First-principles data

Formula, Case, Functional, Remark, Result
Pca2_1 Hf0.5Zr0.5O2 (100) slab in vacuum (6 cation layers), "polarization on c, alternating Hf and Zr layers, (1×2) cell, bare surfaces, 1 Zn-for-Hf substitution and 1 O vacancy per 51 Å² cell, dopants in the middle layers", one-shot HSE06 on r2SCAN+rVV10 orbitals and geometries, not checked against measurements; the doped film is only metastable; includes a rearrangement of a face, solution energy (taking up wurtzite ZnO and giving off monoclinic HfO2) 1.423 eV per Zn
(100) slab in vacuum with 7 cation layers cleaved from bulk rock-salt MgO (space group Fm-3m), "3×3 cell with bare faces: 1 Zn substituted for Mg, 79 Å² cell, dopant layer = outermost cation layer", one-shot HSE06 on r2SCAN+rVV10 orbitals and geometries, not checked against measurements, solution energy (taking up wurtzite ZnO and giving off rock-salt MgO) 0.021 eV per Zn